Simulation summary

compound & space group & case & functional & remark & E$_{surf}$ [J/m²] & experimental value \\
\hline
face-centered cubic silver(001) slab & - & t$_{film}$ = 10.1 Å & SCC-DFTB (tight binding) & - & 1.20 & Ag (Fm-3m): mean surface energy 1.1 J/m² (solid-vapour, at the melting point) \\
titanium orthosilicate (TiSiO$_4$) & Pmn2$_1$ & (100) face, t$_{film}$ = 5.6 Å & MACE-MPA-0 (machine-learned potential) & doubtful: a label or description may not fit the structure that was computed & 0.58 & - \\
Ga$_2$NAs(110) slab & C2/m & t$_{film}$ = 10.2 Å & PET-MAD-S 1.6 (machine-learned potential) & - & 0.88 & - \\
chalcopyrite lithium indium diselenide(110) slab & I$\bar{4}$2d & t$_{film}$ = 4.2 Å & MACE-MPA-0 (machine-learned potential) & - & 0.27 & - \\
IrPtGeSi(010) slab & P2$_1$/m & t$_{film}$ = 5.4 Å & GGA-PBEsol & - & 1.89 & - \\
antifluorite magnesium silicide(110) slab & - & t$_{film}$ = 4.5 Å & PET-OMat-S (machine-learned potential) & - & 0.69 & - \\
Ni$_2$GeSi(010) slab & Pmn2$_1$ & t$_{film}$ = 5.4 Å & SevenNet-0 (machine-learned potential) & - & 1.30 & - \\
c-boron phosphide(110) slab & - & t$_{film}$ = 6.4 Å & PET-OMat-S (machine-learned potential) & - & 1.92 & - \\
NaCl-type tin arsenide(110) slab & - & t$_{film}$ = 12.1 Å & GGA-PBEsol & - & 0.58 & - \\
In$_2$AlP$_2$As(010) slab & Cm & t$_{film}$ = 8.2 Å & SevenNet-l3i5+D3(BJ) (machine-learned potential) & - & 0.84 & - \\
L12 MgAg3 & Pm-3m & (111) surface, 4.7 Å film & r²SCAN & - & 0.87 & - \\
NbWSi4 & P21/m & (010) surface, 6.9 Å film & GGA-PBEsol & - & 2.38 & - \\
InAlN$_2$(10$\bar{1}$0) slab & R$\bar{3}$m & t$_{film}$ = 3.6 Å & GGA-PBE & - & 1.72 & - \\
TiGeSi(010) slab & Imm2 & t$_{film}$ = 7.0 Å & vdW-DF-C09 & doubtful: it includes the strain energy of another functional's geometry & 1.98 & - \\
GeSiN$_2$O(100) slab & P2$_1$ & t$_{film}$ = 19.2 Å & GGA-PBEsol & - & 1.72 & - \\
TaNbCN(010) slab & Cm & t$_{film}$ = 4.5 Å & MACE-MPA-0 (machine-learned potential) & - & 2.41 & - \\
B2NP & R3m & (11-20) surface, 4.3 Å film & optB88-vdW & doubtful: it includes the strain energy of another functional's geometry & 1.11 & - \\
Pd$_2$GeSi(010) slab & Pmc2$_1$ & t$_{film}$ = 18.8 Å & GGA-PBE & - & 1.43 & - \\
K2NiF4-type barium orthoplumbate(001) slab & - & t$_{film}$ = 6.6 Å & GGA-PBEsol & - & 0.61 & - \\
rhodium(III) oxide (Rh$_2$O$_3$) & R$\bar{3}$c & (0001) face, t$_{film}$ = 18.7 Å & GGA-PBE & - & 1.18 & - \\
zirconium titanate (ZrTiO$_4$) & I4$_1$/a & (001) face, t$_{film}$ = 10.4 Å & GGA-PBE & doubtful: it includes the strain energy of another functional's geometry & 0.76 & - \\
WMo(010) slab & Cmmm & t$_{film}$ = 11.1 Å & GGA-PBEsol & - & 3.33 & - \\
Mg$_4$ZnO$_5$(110) slab & I4/m & t$_{film}$ = 9.4 Å & SevenNet-l3i5 (machine-learned potential) & - & 1.46 & - \\
rock-salt scandium nitride(110) slab & - & t$_{film}$ = 4.7 Å & GGA-PBEsol & - & 3.25 & - \\
antimony telluride (Sb$_2$Te$_3$) & Immm & (010) face, t$_{film}$ = 9.4 Å & PET-OMat-S (machine-learned potential) & - & 0.11 & - \\
W$_4$Cr(0001) slab & R$\bar{3}$m & t$_{film}$ = 4.5 Å & PW91 & doubtful: it includes the strain energy of another functional's geometry & 3.56 & - \\
hafnium germanate (HfGeO$_4$) & Cmmm & (100) face, t$_{film}$ = 6.5 Å & MACE-MPA-0 (machine-learned potential) & - & 0.51 & - \\
Li$_3$AgCl$_3$Br(100) slab & I4mm & t$_{film}$ = 12.9 Å & revPBE & doubtful: it includes the strain energy of another functional's geometry & 0.03 & - \\
altaite (lead telluride) & - & (110) face, t$_{film}$ = 18.6 Å & r²SCAN & doubtful: it includes the strain energy of another functional's geometry & 0.33 & - \\
Lu$_3$Pt$_2$NiBi$_3$(010) slab & Imm2 & t$_{film}$ = 6.9 Å & PET-OMat-S+D3(BJ) (machine-learned potential) & - & 1.39 & - \\
LaTaO4 & I-4m2 & (100) surface, 8.0 Å film & GGA-PBE & - & 0.39 & - \\
NaMnSb(100) slab & P4/nmm & t$_{film}$ = 8.7 Å & MACE-MPA-0 (machine-learned potential) & not the ground state & 0.55 & - \\